With HSE06, we obtain for α-LiZnPO4 a lattice parameter a of 17.319 Å, a b lattice parameter of 9.785 Å, a unit cell dimension c of 17.212 Å and a β of 111.00 deg. With B3LYP, we obtain for red bronze KMo3O9 a lattice parameter a of 15.555 Å, a b lattice parameter of 7.662 Å, a unit cell dimension c of 6.473 Å and a β of 92.70 deg.